DFT results

According to DD-PBE0 on HSE06 geometries, Sr on Hf's site next to interstitial H in HfO2 [Pca21] (charge 0, spin 1/2, about C1 symmetry, nucleus: Sr with 7 O at 2.32 to 2.49 Å and 1 H at 2.41 Å, part of the defect, 2.32 Å from the atom with the most spin) (remark: this charge is never the stable one; the electron may be partly the host's own) has a ⁸⁷Sr quadrupolar coupling constant C$_{Q}$ of -71.3 MHz and a site spin magnetisation (Voronoi-cell integration) of 0.023 electrons.

According to HSE06-D3(BJ)//r2SCAN+rVV10, the etch step (*O)3Si(OSi(CH3)3) + HF(g) + H2O(g) → (*O)2SiF(OSi(CH3)3) + *OH + H2O(g) (HF breaking the Si-O back bond, with H2O as the proton's relay) on amorphous SiO2 with 2.1 OSiMe3 and 2.1 OH per nm² (at the Si that starts bonded to O at 1.59, O at 1.61, O at 1.65 and O at 1.65 Å, whose 1.61 Å bond breaks, 1.45 nm² cell) (remark: r2SCAN+rVV10 missed its lab check on barriers; a better way to the gas may need less; one patch of a glass that a learned potential made; one site of one small amorphous model; the saddle covers only part of the step) has an effective activation energy E$_{a}$,eff (largest rise from any state to any subsequent state, desorption included) of 1.09 eV.